## Sc₂RuIn [P4/mmm], J ∥ [11̄0] on (110), single crystal, Fuchs-Sondheimer-type diffuse surfaces with p = 0
r2SCAN + a Boltzmann size-effect model results
remark: not checked against measurements; its bulk resistivity comes from a calculation that missed its lab check
square-wire resistivity at 295 K (5 nm wide): 71.8 μΩ cm
square-wire resistivity at 295 K (10 nm wide): 44.4 μΩ cm
square-wire resistivity at 295 K (20 nm wide): 30.4 μΩ cm

## amorphous In-Ga-Zn-O (In:Ga:Zn = 1:1:4), Zn atom (with a share of the trapped electrons; neighbours O at 1.96, 2.05 and 2.18 Å; nearest metal Zn at 2.57 Å; 1.5 Å from the defect) at an O vacancy (charge 0; the missing O was bonded to 1 In and 3 Zn; nearest metals Zn at 1.5 Å, Zn at 1.7 Å, In at 1.9 Å, Zn at 2.5 Å and Zn at 3.6 Å)
r2SCAN meta-GGA results
remark: such values missed their lab check; a learned potential made the glass
quadrupole coupling C_Q of ⁶⁷Zn: 28.5 MHz
field-gradient asymmetry η: 0.55

## hydroxylated tetragonal SrTiO3(001), SrO-ended, with 3.3 OH that bridge two Sr and 3.3 lattice OH per nm², surface O atom (bonded to H, Ti and 2 Sr; donating an H bond to O; 1.5 Å below the surface's top heavy atom; one of 4 alike)
HSE06 ΔSCF on r2SCAN+rVV10 geometries results
remark: its lab check passed, but had no case like this; the real surface's full reconstruction is left out; the surface is metastable, as it has a lower form
core-level O 1s binding energy (from the vacuum level, calibrated to one measured line): 533.92 eV
core-level O 1s binding-energy shift (relative to the substrate's own line): 1.42 eV

## gas-phase dissociative electron attachment e⁻ + Rh(thd) → Rh + thd⁻, thd: 2,2,6,6-tetramethyl-3,5-heptanedionato
ωB97M-V//ωB97X-D3(BJ) results
remark: not checked against measurements; a ground state's spin is unsure; spin-contaminated; an atom's spin-orbit lowering may be too small
thermochemical threshold energy at 0 K: 0.72 eV

## fourth transition state in the aqueous cleavage of the Si-O bond of SiF3-OSi(OH)3 (a cluster model of SiO2) by HF with HCl, 3 further explicit waters, etchant at 1 mol/L, its parts already together, associative path; at this point: Si-O breaks
B3LYP-D4/C-PCM results
Si-O distance (bond to the leaving group): 3.157 Å
magnitude of the imaginary frequency: 44 cm-1

## gas-phase oxidative-addition pathway from Mo(CO)₅ + CH₃OH to MoH(CH₃O)(CO)₅
ωB97X-D3(BJ) results
reaction entropy at 298 K and 1 bar: -148.2 J/(mol K)
zero-point contribution to the reaction enthalpy: -7.6 kJ/mol

## amorphous In-Ga-Zn-O (In:Ga:Zn = 1:3:2), Ga atom (neighbours O at 1.86, 1.87, 1.92 and 1.96 Å; nearest metal Ga at 2.87 Å; 2.26 Å from the defect) at an O vacancy (charge +2; the missing O was bonded to 1 In and 2 Ga; nearest metals Ga at 2.3 Å, In at 2.3 Å, Ga at 2.8 Å, Ga at 3.2 Å and Ga at 3.2 Å)
r2SCAN ΔSCF results
remark: not checked against measurements; a learned potential made the glass; without the cell's charged background, about 0.2 eV higher per unit of positive charge
core-level Ga 2p binding-energy shift (relative to its element's mean in the defect-free film): 0.84 eV

## unsupported GaN(100) film (NaCl structure, Fm-3m, 5 cation layers), bare surfaces
one-shot HSE06 on r2SCAN+rVV10 orbitals and geometries results
remark: not checked against measurements
surface energy (mean of both faces): 1.02 J/m²
energy relative to the bulk wurtzite (P63mc) phase: 1199.2 meV per cation
energy of the crystal that it was cut from relative to the bulk wurtzite (P63mc) phase: 971.7 meV per cation

## MgO (magnesium oxide), F interstitial (Fᵢ), ground-state configuration along the migration path
r2SCAN meta-GGA results
remark: not checked against measurements
relaxation volume (charge -1, Fermi level at the valence band top): 19.2 Å³
relaxation volume (charge -1, Fermi level at the conduction band bottom): 9.4 Å³

## amorphous In-Ga-Zn oxide (In:Ga:Zn = 2:1:1), Ga atom (bonded to 5 O at 1.87 to 2.02 Å), defect-free, quenched sample 3
r2SCAN meta-GGA results
remark: such values missed their lab check; a learned potential made the glass; the sign means little, as η is near 1
quadrupole coupling C_Q of ⁷¹Ga: 16.8 MHz
field-gradient asymmetry η: 0.93

## interstitial H in non-crystalline Ga-Zn oxide of metal ratio Ga:Zn = 2:1, Fermi level at the conduction band edge, relative to ½H₂
HISS results
remark: a learned potential made the glass; the activation energy is too high, to judge by measurements
standard deviation over samples of the lowest formation energy plus long-range migration barrier (charge +1): 0.21 eV

## O vacancy in a stack of orthorhombic Hf0.5Zr0.5O2 between TiN(111) electrodes, 6.3×10¹³ defects/cm² in orthorhombic Hf₀.₅Zr₀.₅O₂, on sites bonded to 2 Hf and 1 Zr, 4.4 Å from the electrode's outermost atomic layer at interface 1
HSE06 hybrid DFT results
remark: one site in one model; another form of the defect shifts it differently; includes a false magnetism of the electrode; only its sign was checked against measurements
shift of the electron barrier (positive if the effective work function rises): 0.14 eV

## PH3 adsorbed on Si-terminated PtSi(011) (axes b < a < c)
detailed balance with unit sticking on r2SCAN+rVV10//rev-vdW-DF2 results
remark: the same calculation in rev-vdW-DF2 missed its lab check on binding energies
log10 of the desorption rate constant in s⁻¹ (200 °C): 5.8
log10 of the desorption rate constant in s⁻¹ (300 °C): 7.5
log10 of the desorption rate constant in s⁻¹ (400 °C): 8.6

## hydroxylated α-quartz SiO₂(0001) surface with a geminal silanol density of 9.7 OH/nm², etch step (*O)Si(OH)3 + HCOOH(g) → *OH + Si(OCHO)(OH)3(g) (HCOOH breaking the last Si-O back bond; once the site has reacted with 1 H2O), 1.44 nm² supercell
ωB97M-V//r2SCAN+rVV10 with a CCSD(T) cluster correction results
remark: not checked against measurements
adsorption energy before reaction (negative if bound): -0.69 eV
reaction energy (from the separated reactants to the separated products): 0.99 eV
reaction energy (from the separated reactants to the adsorbed products, before desorption): -0.16 eV
desorption energy of the gaseous product: 1.15 eV

## F_O defect in a-In-Ga-Zn-O with a cation ratio of In:Ga:Zn = 4:2:3, 3-fold O site, pre-defect bonds to In of 2.05/2.10/2.11 Å
HISS results
remark: a learned potential made the glass; not checked against measurements; one site in one model
transition level below conduction band (+1/-1): -0.36 eV

## CH₃C(CH₃)N* fragmentation step giving CH₃CN* + CH₃* on a TiN(100) slab with an N/Ti mixed termination
harmonic transition-state theory on rev-vdW-DF2 results
remark: this method missed its lab check on barriers
log10 of the forward rate constant in s⁻¹ (200 °C): -2.0
log10 of the forward rate constant in s⁻¹ (300 °C): 0.6
log10 of the forward rate constant in s⁻¹ (400 °C): 2.4
log10 of the backward rate constant in s⁻¹ (300 °C, per site at unit coverages): 5.3

## PbF₄ → PbF₃ + F (gas phase)
ωB97M-V//ωB97X-D3(BJ) results
remark: not checked against measurements
bond dissociation energy at 0 K: 3.05 eV

## an isolated pair of neutral Ni and Ga atoms, lowest electronic state found
scalar-relativistic r2SCAN results
energy of the next electron configuration found above the lowest (1.3 Å apart): 0.86 eV
energy of the next electron configuration found above the lowest (1.8 Å apart): 0.47 eV
energy of the next electron configuration found above the lowest (2 Å apart): 0.10 eV

## SrAu5 [P6/mmm]
r2SCAN meta-GGA results
remark: not checked against measurements
ballistic conductance per area (across the (0001) plane): 0.713 ×10¹⁵ S/m²
ballistic conductance per area (across the (10-10) plane): 0.470 ×10¹⁵ S/m²
ballistic conductance per area (across the (11-20) plane): 0.488 ×10¹⁵ S/m²
ballistic conductance per area (across the (10-11) plane): 0.654 ×10¹⁵ S/m²
ballistic conductance per area (mean over all planes): 0.580 ×10¹⁵ S/m²

## gaseous 4-methylamino-3-penten-2-one (Hacnac), C atom (bonded to 3 H and C; C-C 1.51 Å), gas phase, single molecule
r2SCAN on r2SCAN+rVV10 geometries results
Bader charge of C (ground state): 0.02 e
Bader charge of C (with the core hole, counting its charge): -1.09 e

## gas-phase silylation MoO2(acac)2 + SiH4 → MoO2(SiH3)(acac) + Hacac, Hacac: acetylacetone (enol), acac: acetylacetonate
PW6B95-D3(BJ)//ωB97X-D3(BJ) (ωB97X-V for some structures) results
remark: not checked against measurements
activation enthalpy at 298 K (from separated reactants, singlet path): 194.1 kJ/mol

## the reaction Nb(N(CH3)2)2* → Nb(N(CH3)2)* + N(CH3)2* on Si-terminated NbSi2(10-12)
r2SCAN+rVV10//rev-vdW-DF2 results
remark: this method puts whole depositions too far uphill
reaction energy (each species adsorbed separately): -0.26 eV

## amorphous In-Ga-Zn oxide (In:Ga:Zn = 1:4:1), O atom (bonded to 1 In, 2 Ga and 1 Zn; 2.69 Å from the defect) at interstitial H (charge -1; as H on metal; nearest metals Ga at 1.6 Å, Ga at 2.5 Å, In at 2.7 Å, Ga at 2.9 Å and Ga at 3.4 Å)
HSE06 on r2SCAN geometries results
remark: such values missed their lab check; a learned potential made the glass; usually not the lowest form at this charge
quadrupole coupling C_Q of ¹⁷O: 5.24 MHz

## fluorinated (0001) surface of wurtzite ZnO (5.6 bridging fluorine atoms per nm²) after exchanging 1.8 oxygen atoms per nm² for 2 fluorine atoms apiece, reaction O(surface) + 2 HF(g) → 2 F(surface) + H2O(g), 1.08 nm² supercell
r2SCAN+rVV10 results
remark: not checked against measurements; a rebuilt layer, which a real surface needn't reach; the polar slab has an unscreened field
mean reaction energy (from zero up to this coverage): -1.85 eV
mean reaction energy (from 0.9 per nm² up to this coverage): -1.75 eV

## gaseous Ir(EtCp)(C2H4)2, name: (ethylcyclopentadienyl)bis(ethylene)iridium
ωB97M-V without VV10//ωB97X-D3(BJ) results
dipole moment: 1.96 D

## Si-terminated TaSi₂(101̄2) slab with Hf substituted at one Si site 0.4 Å below the surface
BEEF-vdW on rescaled rev-vdW-DF2 geometries results
remark: the same calculation in rev-vdW-DF2 missed its lab check on pure metals
substitution energy (Hf taken from solid Hf, Si returned to solid Si): 0.85 eV
segregation energy (from the like site 4.2 Å deep, negative if this site is favored): -0.78 eV

## Pca2_1 Hf₀.₅Zr₀.₅O₂ (010) slab in vacuum (6 cation layers), bare slab strained biaxially to +3%, with c as the polar axis and Hf planes alternating with Zr planes
r2SCAN+rVV10 results
remark: not checked against measurements
spacing between cation layers 1 and 2 (counted from the surface, mean of both faces): 2.183 Å
spacing between cation layers 2 and 3 (counted from the surface, mean of both faces): 2.655 Å
spacing between cation layers 3 and 4 (counted from the surface, mean of both faces): 2.257 Å

## amorphous MgSiO3, reaction Si-O + HF → Si-F + H-O of one molecule with one Si-O bond, at one 1.59 Å bond picked for a low transition state, with the attacked Si bonded to 4 O, and the leaving O to 1 Si and 2 Mg at angles of 90° and 135° to the bond
transition-state theory on r2SCAN+rVV10 results
remark: not checked against measurements; a learned potential made the glass; other bonds change too; may be several orders of magnitude too high; the search is unsure in glasses with a metal; the highest of 2 saddles; includes the molecule's move from another atom, where it may react more easily; the attacked bond doesn't fully break; no tunnelling or back reaction
log10 of the rate constant in s⁻¹ (once the molecule is beside the bond, 25 °C): -1.7

## Ag substituting for Si at the (112)[1-10] symmetric tilt grain boundary in C11b MoSi2, 1.22 solute atoms per nm²
r2SCAN meta-GGA results
remark: not checked against measurements
segregation energy from the same sort of site in bulk MoSi2 (negative if bound) (most stable site): -0.91 eV

## reaction C2H2* → 2 CH* on Ir(111) precovered with 7.8 CH per nm², supercell area of 1.03 nm²
r2SCAN+rVV10//rev-vdW-DF2 results
remark: the same calculation in rev-vdW-DF2 missed its lab check on clean surfaces' barriers; the barrier may be too high, as the path starts above the reactants' lowest state; the clean surface's value is doubtful
energy of the transition state less that on the clean surface, both relative to the gas: 1.41 eV

## one Kr atom on free-standing graphene with a six-atom hole (one ring) whose 6 rim atoms are replaced by N
r2SCAN+rVV10 results
zero-point correction to the energy relative to the free gas (at the transition state for passing through): 0.020 eV

## diamond cubic Si [Fd-3m], interstitial Ta, charge +1, spin 1, about C3v symmetry, nucleus: Si with 4 Si at 2.34 to 2.35 Å, 4.54 Å from the atom with the most spin, mean of 6 alike
PBEsol on HSE06 geometries results
remark: the ground state is unsure; sensitive to the k-mesh; the isotropic part lacks core polarization
isotropic ²⁹Si hyperfine coupling a: -7.02 MHz
axial ²⁹Si hyperfine coupling b (A∥ = a + 2b): -0.20 MHz